Computed values

We ran r2SCAN on Rh2Pt8Ag [C2/m] and found that its intraband plasma frequency is 4.34 eV, its root-mean-square Fermi velocity is 2.94 ×10⁵ m/s, its resistivity–mean free path product (ρλ) is 9.24 ×10⁻¹⁶ Ω m², its minimum unscreened plasma frequency is 4.01 eV, its largest principal plasma frequency is 4.67 eV and its product of resistivity and electron mean free path along the most favourable axis is 8.03 ×10⁻¹⁶ Ω m².

When tetragonal PaPuO6 [I4/m, no. 87] is calculated with r2SCAN, the mean Pa Bader volume is 16.8 Å³, the mean Pu Bader volume is 13.4 Å³ and the mean O Bader volume is 17.3 Å³.

We ran r2SCAN+U+rVV10 on CsMgVCl6 [C2] and found that its total magnetic moment per atom is 0.22 μB per atom.

We ran r2SCAN on orthorhombic ScHfRh4Si2 [Amm2, no. 38] and found that its real part of the dielectric function at 633 nm is 10 and its imaginary dielectric function ε2(633 nm) is 20.

We ran r2SCAN+rVV10 on monoclinic C14H10ClN3Pt [C2/c, no. 15] and found that its E_form is -0.01 eV/atom.

We ran r2SCAN on monoclinic Mg8RhBi2 [C2/m, no. 12] and found that its real part of the dielectric function at 633 nm is 5.0 and its imaginary dielectric function ε2(633 nm) is 26.

When triclinic Ba2CuMgMn2F14 [P-1, no. 2] is calculated with r2SCAN+U, the E_form is -3.25 eV/atom.

When tetragonal Cu4MnS5 [I-4, no. 82] is calculated with r2SCAN, the volume per atom is 17.7 Å³ per atom.